In experiments on AlF3 (R-3c), the band gap is 11.0 eV (approximate value). GW (G0W0 from PBE) gives cubic AlF3 (aluminum fluoride) (Pm-3m, #221) a theoretical minimum direct band gap of 13.34 eV.

PET-OMAD-S (machine-learned potential) predicts that monoclinic Ga6AlN2As5 (Cm, #8) has an average volume per atom of 18.8 Å^3/atom.

PET-MAD-S 1.6 (machine-learned potential) gives InGa4AsSb4 (R3m) (-0.5% biaxial strain in the (11-20) plane) a strain energy of 0.495 meV per atom and a ⟨σ_∥⟩ (tension positive) of -0.539 GPa.

SevenNet-0 (machine-learned potential) gives orthorhombic La2Sc4InGaN8 (Cmmm, #65) an average volume per atom of 13.2 Å^3/atom.

optB88-vdW gives tetragonal Fe3CoPtNi (P4mm, #99) a theoretical bandgap of 0.00 eV.

Experiment gives PbTiO3 (P4mm) a static permittivity of 200 (ceramic, approximate). GGA-PBEsol gives tetragonal lead titanate (P4mm, #99) a static dielectric constant of 77.6.

HSE predicts that rhombohedral In4NP3 (R3m, #160) has a theoretical bandgap of 0.00 eV.

PBE+D2 gives rhombohedral Fe3Co3Si2 (R3m, #160) a largest local magnetic moment (spin contribution) of 2.767 μB.